Computed values

We ran GGA-PBEsol on tetragonal ZrO2 [No. 141] (same cell size and shape as TiO2) and found that its calculated band gap is 3.8 eV. Experiment gives ZrO2 (phase not stated) a band gap of 5.8 eV (gate oxide).